Relaxed structures from a DFT study of these cases:
- a regular Si-Si bond with added H near the interface of SiO2 on Si0.5Ge0.5(001) strained to Si
- a regular Si-Si bond near the interface of SiO2 on Si0.5Ge0.5(001) strained to Si

They can include metastable forms and reference structures, such as a clean host or a free molecule. Learned potentials proposed many of the starting structures, and made any amorphous part.

A periodic cell (Ge44H7O69Si89, charge +2, net moment 1 μB), relaxed in r2SCAN:
209
Lattice="10.8886 0 0 0 10.8886 0 0.5626 0.159 30.5215" pbc="T T T"
O 2.839 8.137 0.145
O 8.36 2.642 0.256
Si 4.368 4.122 0.613
Si 1.669 7.056 0.573
Si 3.915 9.296 0.619
Si 1.294 1.199 0.689
Si 7.263 1.514 0.746
Si 7.473 7.315 0.746
Si 9.108 9.073 0.728
Si 9.436 3.757 0.822
Si 2.784 5.374 1.874
Ge 5.602 8.2 1.939
Ge 5.692 2.769 2.036
Si 8.294 5.468 1.99
Ge 0.11 8.204 1.955
Si 2.793 10.853 2.003
Si 8.264 10.794 2.115
Ge 0.102 2.61 2.163
Ge 4.189 6.743 3.299
Ge 4.201 1.362 3.352
Si 1.518 4.059 3.388
Ge 9.694 6.764 3.42
Si 1.469 9.523 3.412
Ge 9.611 1.245 3.538
Si 6.999 4.128 3.451
Si 6.862 9.526 3.475
Si 2.859 8.152 4.749
Si 2.873 2.74 4.793
Ge 5.545 5.413 4.829
Si 8.29 8.166 4.798
Si 8.305 2.74 4.854
Ge 0.157 5.372 4.851
Ge 0.131 10.783 4.925
Ge 5.517 10.874 4.869
Ge 1.534 1.353 6.217
Ge 6.951 1.366 6.241
Si 4.185 4.063 6.227
Ge 1.554 6.789 6.21
Ge 6.96 6.796 6.22
Si 4.143 9.489 6.214
Si 9.65 4.044 6.251
Si 9.599 9.463 6.265
Si 2.862 5.4 7.648
Si 8.291 5.386 7.628
Ge 0.14 8.148 7.645
Ge 5.562 8.188 7.638
Si 2.83 10.831 7.636
Ge 0.147 2.716 7.668
Ge 5.576 2.752 7.659
Si 8.279 10.844 7.651
Ge 4.173 1.341 9.013
Si 1.539 4.056 9.049
Ge 9.638 6.751 9.03
Si 1.502 9.504 9.049
Ge 9.625 1.325 9.067
Si 6.975 4.072 9.061
Ge 4.194 6.786 9.062
Si 6.938 9.524 9.05
Si 8.289 8.149 10.404
Ge 5.545 10.873 10.45
Si 2.882 2.726 10.454
Si 8.298 2.732 10.481
Ge 5.597 5.399 10.483
Ge 11.027 5.366 10.45
Si 2.846 8.186 10.464
Ge 11.017 10.82 10.487
Ge 1.531 6.752 11.849
Si 9.588 9.459 11.826
Ge 1.56 1.335 11.854
Ge 6.906 1.379 11.878
Si 4.215 4.053 11.875
Si 9.659 4.053 11.878
Ge 7.001 6.795 11.877
Si 4.168 9.552 11.856
Ge 10.949 8.087 13.219
Ge 5.583 8.23 13.21
Si 8.213 10.786 13.186
Ge 11.077 2.723 13.257
Si 2.906 5.397 13.268
Si 8.34 5.393 13.293
Si 2.867 10.868 13.325
Ge 5.562 2.776 13.381
Ge 9.601 1.259 14.485
Si 1.462 9.417 14.546
Ge 4.26 6.84 14.632
Si 1.593 4.055 14.668
Si 6.913 9.518 14.689
Ge 4.183 1.366 14.824
Si 7.017 4.135 14.752
Ge 9.64 6.744 14.777
Si 10.894 10.681 15.806
Si 8.364 2.634 15.978
Si 2.793 8.149 15.983
Ge 11.14 5.364 16.122
Ge 5.805 5.696 16.123
Si 8.231 8.17 16.099
Si 3.052 2.976 16.214
Ge 5.615 10.863 16.198
O 1.022 0.788 16.648
Si 10.044 3.609 17.285
Si 9.413 9.705 17.319
Si 7.319 1.139 17.436
Si 4.249 4.579 17.376
Si 1.846 6.556 17.424
Si 3.962 9.591 17.372
Si 0.804 2.023 17.646
O 2.304 2.6 17.711
Ge 6.901 7.164 17.798
O 3.075 5.597 17.934
O 8.441 10.909 17.909
H 3.049 10.557 18.051
O 5.047 3.934 18.638
O 6.862 1.992 18.749
H 9.696 3.938 18.681
O 1.136 7.185 18.748
O 10.143 9.052 18.664
Si 5.319 8.559 18.911
H 0.393 10.978 18.858
O 0.37 1.044 19.074
Si 6.368 3.395 19.395
O 7.586 4.479 19.402
O 9.575 6.495 19.442
Si 10.667 7.7 19.445
Si 8.007 6.043 19.664
O 5.938 9.86 19.725
O 4.745 7.542 20.066
Si 10.947 1.268 20.767
O 5.913 3.109 20.9
O 11.065 8.181 20.937
O 0.762 2.67 20.986
O 9.368 1.249 21.063
Si 5.643 10.436 21.22
O 4.644 0.814 21.264
O 7.752 6.314 21.253
O 0.727 10.801 21.316
O 3.311 3.036 21.459
Si 4.747 2.365 21.731
Si 4.577 7.696 21.679
O 1.615 5.031 21.838
O 7.045 10.956 21.811
Si 10.93 9.44 21.937
Si 1.833 3.422 21.977
O 3.047 7.331 22.045
Si 8.584 0.281 22.15
O 4.968 9.226 22.067
O 9.348 9.744 22.114
O 5.528 6.681 22.485
Si 7.021 6.104 22.698
Si 2.331 6.108 22.824
O 6.988 4.546 23.155
O 5.204 2.529 23.273
O 0.759 9.167 23.335
O 1.47 2.825 23.428
O 8.735 0.962 23.588
O 3.454 5.244 23.603
O 1.311 6.685 23.924
O 7.72 6.961 23.876
Si 6.196 3.499 24.121
H 1.876 3.18 24.228
Si 0.653 8.044 24.498
O 10.01 7.737 24.803
Si 8.063 1.194 25.039
O 7.187 2.553 24.973
Si 3.888 5.101 25.148
O 5.318 4.364 25.168
Si 8.57 7.2 25.233
O 7.158 10.78 25.418
O 2.715 4.162 25.772
O 3.988 6.55 25.843
O 1.372 8.582 25.817
O 8.705 5.788 26.031
O 9.286 1.405 26.069
O 7.931 8.343 26.191
O 5.41 8.802 26.189
Si 6.85 9.529 26.416
H 2.814 10.587 26.378
O 0.747 2.643 26.643
Si 4.525 7.641 26.917
Si 2.146 9.421 26.963
Si 2.021 3.532 27.089
Si 10.149 2.211 27.165
O 9.368 3.595 27.51
Si 8.966 5.171 27.506
O 3.255 8.393 27.588
O 3.117 2.601 27.822
O 5.284 4.145 27.918
O 6.887 10.151 27.919
O 5.412 6.824 28.009
O 1.613 4.751 28.059
O 1.09 9.934 28.082
O 10.179 6.025 28.197
O 5.38 1.447 28.257
O 10.359 1.178 28.404
O 7.603 5.334 28.354
Si 4.56 2.815 28.512
Si 6.016 5.438 28.591
Si 6.147 0.218 28.989
Si 0.583 5.512 29.036
Si 11.005 10.739 29.086
O 9.88 9.718 29.677
O 1.412 6.696 29.768
H 7.733 7.243 29.839
O 5.083 10.206 29.823
O 7.245 0.888 29.967
O 4.393 3.121 30.101
O 10.915 4.448 30.113
H 2.414 2.226 30.176
O 5.734 5.374 30.199
O 0.91 0.276 30.43

A periodic cell (Ge44H7O69Si89, charge +1), relaxed in r2SCAN:
209
Lattice="10.8886 0 0 0 10.8886 0 0.5626 0.159 30.5215" pbc="T T T"
O 2.867 8.16 0.135
O 8.381 2.669 0.252
Si 4.4 4.146 0.628
Si 1.694 7.086 0.581
Si 3.936 9.322 0.621
Si 1.319 1.241 0.703
Si 9.139 9.103 0.741
Si 7.287 1.543 0.76
Si 9.45 3.785 0.834
Si 7.502 7.349 0.753
Si 2.802 5.396 1.863
Ge 5.624 8.231 1.934
Ge 5.724 2.8 2.045
Si 8.314 5.497 1.99
Ge 0.141 8.233 1.957
Si 2.813 10.879 1.998
Si 8.284 10.821 2.113
Ge 0.112 2.639 2.17
Ge 4.21 6.766 3.297
Ge 4.222 1.389 3.351
Si 1.538 4.086 3.39
Ge 9.717 6.792 3.42
Si 1.493 9.553 3.423
Si 7.025 4.161 3.467
Si 6.883 9.553 3.477
Ge 9.628 1.266 3.551
Si 2.882 8.177 4.732
Si 2.895 2.767 4.78
Si 8.328 2.766 4.846
Ge 0.175 5.398 4.843
Ge 5.56 5.437 4.823
Si 8.311 8.193 4.785
Ge 0.151 10.81 4.923
Ge 5.536 10.899 4.861
Ge 1.559 1.383 6.215
Ge 6.97 1.395 6.236
Si 4.2 4.086 6.228
Si 9.67 4.069 6.248
Ge 1.575 6.818 6.203
Ge 6.981 6.825 6.213
Si 4.161 9.511 6.208
Si 9.616 9.486 6.263
Ge 5.595 2.776 7.644
Si 2.874 5.425 7.631
Si 8.307 5.41 7.61
Ge 0.157 8.172 7.628
Ge 5.584 8.216 7.621
Si 2.851 10.856 7.619
Si 8.293 10.867 7.633
Ge 0.168 2.743 7.652
Ge 4.198 1.359 9.006
Si 1.554 4.081 9.04
Si 6.992 4.097 9.048
Ge 4.211 6.812 9.045
Ge 9.657 6.771 9.019
Si 1.518 9.531 9.033
Si 6.955 9.549 9.044
Ge 9.641 1.351 9.051
Si 2.899 2.747 10.428
Ge 11.039 5.383 10.438
Si 2.862 8.214 10.435
Si 8.306 8.172 10.383
Ge 5.568 10.896 10.446
Si 8.315 2.756 10.459
Ge 5.611 5.423 10.456
Ge 11.03 10.843 10.46
Ge 1.571 1.358 11.831
Si 4.232 4.074 11.847
Ge 1.551 6.777 11.824
Si 9.606 9.483 11.803
Si 4.177 9.573 11.843
Ge 6.941 1.401 11.876
Si 9.666 4.073 11.869
Ge 7.013 6.817 11.856
Ge 11.097 2.747 13.236
Si 2.927 5.42 13.232
Ge 10.953 8.098 13.186
Ge 5.597 8.253 13.185
Si 8.257 10.807 13.185
Si 8.342 5.414 13.276
Si 2.87 10.894 13.304
Ge 5.574 2.802 13.352
Ge 9.644 1.288 14.507
Si 1.467 9.423 14.519
Si 1.602 4.095 14.633
Ge 4.283 6.851 14.604
Si 7.015 4.154 14.735
Si 6.925 9.543 14.66
Ge 4.185 1.402 14.798
Ge 9.636 6.777 14.754
Si 10.865 10.623 15.814
Si 2.796 8.142 15.949
Si 8.348 2.645 15.962
Ge 11.138 5.395 16.08
Ge 5.815 5.716 16.119
Si 8.235 8.21 16.079
Si 3.044 3.02 16.18
Ge 5.628 10.896 16.159
O 1.129 0.717 16.708
H 1.927 0.235 17.048
Si 10.054 3.619 17.204
Si 4.011 9.567 17.313
Si 7.311 1.153 17.436
Si 4.245 4.603 17.361
Si 1.833 6.57 17.406
Si 9.396 9.71 17.374
O 2.299 2.598 17.66
Si 0.778 2.058 17.767
Ge 6.928 7.177 17.794
O 3.065 5.616 17.918
O 8.414 10.917 17.918
H 3.063 10.547 17.974
O 5.025 3.95 18.628
H 9.71 3.944 18.605
O 6.82 1.997 18.739
O 1.123 7.205 18.721
O 10.016 8.952 18.684
Si 5.334 8.562 18.916
O 11.222 1.244 19.072
Si 6.337 3.399 19.394
O 7.566 4.469 19.396
O 9.602 6.405 19.45
Si 10.646 7.659 19.453
Si 8.022 6.02 19.663
O 5.92 9.871 19.729
O 4.743 7.54 20.052
Si 10.933 1.251 20.674
O 5.87 3.124 20.896
O 11.045 8.136 20.94
O 9.343 1.194 21.01
O 0.694 2.618 21.192
O 7.758 6.318 21.243
Si 5.641 10.428 21.238
O 0.711 10.774 21.245
O 4.654 0.813 21.288
O 3.278 3.002 21.51
Si 4.567 7.682 21.669
Si 4.73 2.366 21.754
O 7.048 10.908 21.837
O 1.597 4.985 21.923
Si 10.939 9.437 21.9
O 3.044 7.285 22.021
Si 8.601 0.262 22.13
Si 1.807 3.369 22.09
O 4.939 9.215 22.059
O 9.358 9.719 22.134
O 5.541 6.686 22.473
Si 7.034 6.115 22.693
Si 2.34 6.086 22.852
O 7.004 4.556 23.144
O 5.224 2.54 23.284
O 0.794 9.164 23.292
O 8.749 0.969 23.561
O 1.559 2.826 23.584
O 3.492 5.255 23.626
O 7.733 6.974 23.87
O 1.353 6.7 23.963
Si 6.224 3.51 24.121
H 1.998 3.234 24.339
Si 0.677 8.073 24.481
O 10.031 7.761 24.779
Si 8.105 1.211 25.02
O 7.226 2.57 24.964
O 5.362 4.381 25.177
Si 3.934 5.125 25.169
Si 8.595 7.223 25.221
O 7.199 10.805 25.425
O 2.765 4.198 25.814
O 4.043 6.581 25.843
O 1.38 8.64 25.798
O 9.339 1.436 26.036
O 8.734 5.813 26.022
O 7.957 8.365 26.183
O 5.44 8.839 26.207
Si 6.887 9.558 26.425
H 2.844 10.62 26.382
O 0.781 2.681 26.667
Si 4.554 7.675 26.926
Si 2.163 9.455 26.955
Si 2.057 3.561 27.122
Si 10.177 2.238 27.156
O 9.381 3.616 27.494
Si 8.99 5.194 27.499
O 3.266 8.415 27.573
O 3.148 2.62 27.848
O 5.305 4.175 27.924
O 6.928 10.177 27.927
O 5.433 6.856 28.024
O 1.65 4.781 28.09
O 1.108 9.965 28.074
O 5.417 1.471 28.249
O 10.209 6.042 28.186
O 7.625 5.365 28.342
O 10.367 1.197 28.39
Si 4.598 2.836 28.523
Si 6.04 5.467 28.601
Si 6.177 0.243 28.996
Si 0.602 5.542 29.051
Si 11.028 10.771 29.086
O 9.913 9.749 29.687
O 1.419 6.735 29.777
H 7.764 7.278 29.845
O 5.104 10.23 29.816
O 7.264 0.916 29.978
O 4.448 3.134 30.111
O 10.925 4.479 30.119
H 2.448 2.289 30.213
O 5.766 5.397 30.206
O 0.948 0.328 30.41

A periodic cell (Ge44H7O69Si89, charge +1), relaxed in r2SCAN:
209
Lattice="10.8886 0 0 0 10.8886 0 0.5626 0.159 30.5215" pbc="T T T"
O 2.859 8.146 0.141
O 8.376 2.655 0.252
Si 4.383 4.136 0.633
Si 1.687 7.071 0.589
Si 3.928 9.308 0.634
Si 1.313 1.222 0.711
Si 9.127 9.089 0.748
Si 7.277 1.532 0.761
Si 9.446 3.77 0.835
Si 7.492 7.335 0.76
Si 2.793 5.385 1.875
Ge 5.616 8.218 1.945
Ge 5.713 2.788 2.045
Si 8.31 5.483 1.993
Ge 0.132 8.219 1.961
Si 2.807 10.865 2.01
Si 8.272 10.81 2.116
Ge 0.106 2.625 2.174
Ge 4.202 6.754 3.308
Ge 4.216 1.377 3.36
Si 1.53 4.072 3.399
Ge 9.709 6.779 3.427
Si 1.484 9.539 3.43
Si 7.017 4.147 3.468
Si 6.875 9.542 3.486
Ge 9.618 1.254 3.554
Si 2.874 8.165 4.742
Si 2.889 2.755 4.79
Ge 5.556 5.424 4.829
Si 8.305 8.181 4.793
Si 8.321 2.754 4.851
Ge 0.168 5.386 4.853
Ge 0.142 10.799 4.926
Ge 5.53 10.888 4.872
Ge 1.549 1.37 6.222
Ge 6.965 1.384 6.245
Si 4.196 4.075 6.236
Ge 1.569 6.806 6.213
Ge 6.974 6.813 6.221
Si 4.154 9.5 6.219
Si 9.662 4.056 6.258
Si 9.612 9.476 6.27
Si 2.872 5.414 7.64
Si 8.301 5.4 7.619
Ge 0.153 8.163 7.638
Ge 5.579 8.204 7.631
Si 2.84 10.845 7.627
Si 8.291 10.857 7.641
Ge 0.163 2.733 7.662
Ge 5.59 2.766 7.654
Ge 4.185 1.351 9.01
Ge 9.651 6.762 9.026
Si 1.514 9.519 9.048
Si 6.952 9.54 9.05
Ge 9.639 1.339 9.062
Si 1.552 4.072 9.05
Si 6.987 4.087 9.061
Ge 4.208 6.8 9.058
Si 2.896 2.74 10.442
Ge 11.037 5.379 10.443
Si 8.305 8.165 10.393
Ge 5.556 10.886 10.441
Si 8.313 2.746 10.469
Ge 5.607 5.413 10.473
Si 2.86 8.201 10.451
Ge 11.028 10.834 10.478
Ge 1.573 1.35 11.847
Ge 1.543 6.768 11.841
Si 9.6 9.473 11.82
Ge 6.92 1.393 11.87
Si 4.227 4.067 11.869
Si 9.671 4.066 11.873
Ge 7.014 6.81 11.868
Si 4.181 9.566 11.851
Ge 11.091 2.738 13.247
Ge 10.964 8.104 13.208
Ge 5.597 8.245 13.2
Si 8.225 10.8 13.177
Si 2.916 5.411 13.256
Si 8.351 5.407 13.282
Si 2.877 10.882 13.315
Ge 5.576 2.791 13.37
Ge 9.616 1.271 14.478
Si 1.473 9.432 14.541
Ge 4.272 6.853 14.621
Si 1.605 4.069 14.661
Si 7.03 4.148 14.743
Si 6.924 9.533 14.681
Ge 4.194 1.381 14.815
Ge 9.652 6.76 14.765
Si 10.906 10.695 15.8
Si 8.376 2.648 15.968
Si 2.807 8.163 15.974
Ge 11.151 5.382 16.112
Ge 5.816 5.708 16.113
Si 8.243 8.185 16.09
Si 3.065 2.991 16.205
Ge 5.626 10.879 16.19
O 1.031 0.798 16.656
Si 10.055 3.627 17.275
Si 9.422 9.72 17.309
Si 7.33 1.155 17.427
Si 4.259 4.595 17.367
Si 1.857 6.571 17.413
Si 3.975 9.603 17.365
Si 0.816 2.044 17.637
O 2.317 2.616 17.708
Ge 6.911 7.178 17.789
O 3.086 5.613 17.932
O 8.451 10.924 17.907
H 3.06 10.561 18.053
O 5.056 3.953 18.636
O 6.874 2.008 18.744
H 9.707 3.949 18.674
O 1.146 7.201 18.741
O 10.149 9.071 18.663
H 0.381 0.114 18.847
Si 5.331 8.57 18.904
O 0.376 1.066 19.076
Si 6.378 3.411 19.387
O 7.596 4.495 19.408
O 9.586 6.511 19.442
Si 10.678 7.717 19.436
Si 8.015 6.062 19.66
O 5.95 9.869 19.728
O 4.757 7.556 20.066
Si 10.955 1.281 20.764
O 5.922 3.122 20.895
O 11.078 8.195 20.93
O 0.771 2.68 20.998
O 9.377 1.26 21.066
Si 5.654 10.445 21.219
O 4.657 0.826 21.267
O 7.767 6.331 21.253
O 0.736 10.815 21.316
O 3.322 3.045 21.465
Si 4.761 2.378 21.729
Si 4.59 7.708 21.676
O 1.627 5.04 21.846
O 7.056 10.963 21.816
Si 10.941 9.451 21.933
Si 1.845 3.431 21.986
O 3.06 7.339 22.046
O 4.976 9.239 22.069
O 9.36 9.755 22.116
Si 8.595 0.291 22.153
O 5.542 6.694 22.485
Si 7.036 6.12 22.697
Si 2.345 6.12 22.829
O 7.003 4.56 23.154
O 5.221 2.543 23.27
O 0.773 9.178 23.33
O 1.485 2.838 23.439
O 8.746 0.972 23.59
O 3.466 5.256 23.609
O 1.322 6.698 23.926
O 7.731 6.974 23.88
Si 6.211 3.514 24.12
H 1.89 3.197 24.238
Si 0.665 8.059 24.499
O 10.021 7.753 24.799
Si 8.078 1.208 25.044
O 7.204 2.567 24.97
O 5.333 4.378 25.167
Si 3.902 5.114 25.156
Si 8.582 7.216 25.239
O 7.172 10.796 25.425
O 2.73 4.176 25.78
O 4.005 6.566 25.842
O 1.385 8.6 25.813
O 8.722 5.806 26.036
O 9.306 1.424 26.065
O 7.945 8.363 26.192
O 5.425 8.816 26.195
Si 6.863 9.548 26.429
H 2.828 10.598 26.381
O 0.762 2.661 26.648
Si 4.539 7.655 26.924
Si 2.155 9.435 26.969
Si 2.035 3.55 27.103
Si 10.165 2.227 27.171
O 9.38 3.611 27.505
Si 8.981 5.187 27.515
O 3.264 8.403 27.586
O 3.131 2.619 27.833
O 5.296 4.159 27.919
O 6.899 10.169 27.927
O 5.426 6.835 28.009
O 1.623 4.773 28.061
O 1.094 9.949 28.076
O 10.195 6.04 28.201
O 5.389 1.458 28.255
O 10.37 1.189 28.402
O 7.613 5.347 28.352
Si 4.577 2.828 28.524
Si 6.027 5.449 28.603
Si 6.157 0.235 29.005
Si 0.595 5.528 29.053
Si 11.021 10.755 29.098
O 9.901 9.737 29.691
O 1.424 6.712 29.776
O 5.093 10.219 29.828
H 7.75 7.268 29.852
O 7.254 0.913 29.971
O 4.422 3.133 30.109
O 10.923 4.457 30.114
H 2.438 2.262 30.211
O 5.745 5.388 30.205
O 0.945 0.304 30.419

A periodic cell (Ge44H7O69Si89, net moment 1 μB), relaxed in HSE06:
209
Lattice="10.8886 0 0 0 10.8886 0 0.5626 0.159 30.5215" pbc="T T T"
O 2.871 8.158 0.137
O 8.378 2.68 0.269
Si 4.406 4.151 0.647
Si 1.696 7.087 0.581
Si 3.935 9.321 0.63
Si 1.314 1.237 0.708
Si 9.148 9.103 0.747
Si 7.288 1.55 0.77
Si 7.512 7.35 0.77
Si 9.441 3.792 0.858
Si 2.808 5.406 1.863
Ge 5.63 8.235 1.938
Si 8.312 5.502 2.011
Ge 0.148 8.233 1.958
Si 2.804 10.87 2
Ge 5.727 2.8 2.056
Si 8.29 10.825 2.106
Ge 0.121 2.647 2.172
Ge 4.219 1.386 3.345
Ge 4.214 6.771 3.295
Si 1.55 4.096 3.387
Ge 9.726 6.798 3.423
Si 1.497 9.549 3.426
Ge 9.632 1.27 3.544
Si 7.026 4.164 3.475
Si 6.893 9.562 3.47
Si 2.89 8.18 4.729
Si 2.905 2.775 4.769
Si 8.336 2.771 4.84
Ge 0.19 5.405 4.839
Ge 5.563 5.444 4.819
Si 8.327 8.211 4.774
Ge 0.155 10.815 4.911
Ge 5.544 10.906 4.852
Ge 1.565 1.39 6.19
Ge 6.979 1.401 6.228
Si 4.207 4.09 6.22
Si 9.68 4.074 6.233
Ge 1.589 6.822 6.2
Ge 6.995 6.84 6.185
Si 4.171 9.516 6.194
Si 9.629 9.497 6.259
Ge 0.183 2.749 7.627
Ge 5.606 2.785 7.633
Si 2.89 5.429 7.622
Si 8.322 5.43 7.575
Ge 0.176 8.184 7.62
Ge 5.604 8.224 7.595
Si 2.854 10.863 7.587
Si 8.31 10.879 7.623
Ge 4.19 1.364 8.971
Ge 9.664 1.367 9.033
Si 1.563 4.085 9.018
Si 7.011 4.128 9.011
Ge 4.242 6.817 9.019
Ge 9.664 6.782 8.994
Si 1.55 9.54 9.018
Si 6.972 9.555 9.018
Si 2.903 2.751 10.403
Si 8.348 2.813 10.407
Ge 5.631 5.432 10.44
Ge 11.055 5.401 10.403
Si 2.919 8.228 10.408
Si 8.316 8.178 10.363
Ge 11.047 10.844 10.436
Ge 5.566 10.898 10.391
Ge 6.933 1.458 11.745
Ge 1.589 1.354 11.807
Si 4.237 4.079 11.815
Ge 1.594 6.789 11.761
Ge 7.029 6.825 11.85
Si 9.62 9.483 11.774
Si 4.238 9.566 11.838
Si 9.682 4.118 11.852
Si 8.226 10.882 13.033
Ge 11.028 8.107 13.13
Ge 11.101 2.761 13.184
Si 2.944 5.435 13.195
Ge 5.657 8.257 13.23
Ge 5.604 2.804 13.284
Si 8.362 5.455 13.289
Si 2.907 10.879 13.259
Ge 9.599 1.313 14.382
Si 1.495 9.462 14.498
Si 1.622 4.087 14.575
Ge 4.27 6.857 14.607
Si 7.032 9.635 14.611
Ge 4.25 1.37 14.713
Si 7.019 4.144 14.695
Ge 9.722 6.808 14.738
Si 10.606 10.452 15.595
Si 8.848 8.771 15.832
Si 8.326 2.612 15.904
Si 2.747 8.123 15.947
Si 2.965 2.846 16.08
Ge 11.119 5.301 16.059
Ge 5.779 5.653 16.09
Ge 5.625 10.841 16.143
O 11.091 0.212 17.017
O 2.083 2.029 17.21
Si 10.049 3.486 17.173
Si 4.163 4.474 17.32
Si 3.936 9.569 17.297
Si 7.274 1.149 17.417
Si 1.784 6.5 17.384
Si 0.561 1.661 17.646
O 3.011 5.52 17.848
Ge 6.814 7.103 17.87
H 3.033 10.57 17.921
O 8.364 10.954 18.001
Si 8.691 9.347 18.102
H 9.613 3.922 18.515
O 4.952 3.924 18.631
O 6.754 2.019 18.688
O 10.133 8.895 18.727
O 1.106 7.053 18.754
Si 5.168 8.506 18.927
O 0.451 1.414 19.226
H 7.786 8.891 19.181
Si 6.26 3.377 19.4
O 7.491 4.438 19.476
O 9.549 6.374 19.488
Si 10.664 7.566 19.501
Si 7.967 5.988 19.715
O 5.718 9.827 19.754
O 4.534 7.526 20.079
Si 10.922 1.204 20.747
O 5.769 3.047 20.886
O 9.313 1.074 20.997
O 11.073 8.03 20.995
O 7.766 6.292 21.307
Si 5.563 10.347 21.282
O 0.688 10.693 21.264
O 4.605 0.742 21.411
O 0.567 2.505 21.509
O 3.193 2.914 21.568
Si 4.474 7.625 21.696
Si 4.661 2.31 21.792
O 7.022 10.767 21.806
Si 10.934 9.356 21.915
Si 8.568 0.15 22.11
O 1.538 4.888 22.072
O 2.971 7.22 22.111
O 4.886 9.137 22.125
O 9.347 9.62 22.145
Si 1.762 3.274 22.248
O 5.488 6.615 22.433
Si 6.984 6.087 22.71
Si 2.29 6.02 22.945
O 6.972 4.529 23.16
O 5.181 2.531 23.308
O 0.777 9.103 23.324
O 8.697 0.876 23.538
O 3.48 5.223 23.694
O 1.664 2.757 23.767
O 7.624 6.951 23.922
Si 6.203 3.479 24.128
O 1.319 6.643 24.065
H 2.13 3.219 24.468
Si 0.624 8.027 24.514
O 9.965 7.724 24.751
O 7.219 2.529 24.939
Si 8.103 1.178 24.998
O 5.368 4.339 25.215
Si 3.954 5.102 25.219
Si 8.541 7.2 25.231
O 7.203 10.791 25.464
O 2.787 4.196 25.89
O 4.082 6.563 25.87
O 1.275 8.6 25.857
O 9.356 1.443 25.984
O 8.708 5.798 26.035
O 7.94 8.347 26.212
O 5.433 8.842 26.252
H 2.804 10.564 26.319
Si 6.884 9.55 26.458
O 0.78 2.678 26.712
Si 2.127 9.427 26.95
Si 4.552 7.668 26.952
Si 10.163 2.224 27.138
Si 2.054 3.549 27.173
O 9.359 3.595 27.484
Si 8.979 5.175 27.502
O 3.24 8.394 27.56
O 3.144 2.606 27.894
O 5.298 4.176 27.951
O 6.926 10.175 27.956
O 1.648 4.763 28.139
O 5.424 6.855 28.059
O 1.126 9.982 28.093
O 10.206 6.015 28.178
O 5.42 1.476 28.271
O 10.323 1.163 28.357
O 7.62 5.356 28.353
Si 4.598 2.836 28.552
Si 6.039 5.464 28.622
Si 6.177 0.247 29.016
Si 0.591 5.542 29.068
Si 11.014 10.771 29.083
O 9.922 9.733 29.689
O 1.409 6.739 29.783
O 5.104 10.241 29.834
H 7.787 7.263 29.862
O 7.262 0.925 29.991
O 4.449 3.14 30.134
O 10.903 4.504 30.146
H 2.483 2.264 30.226
O 5.777 5.394 30.224
O 0.91 0.367 30.403
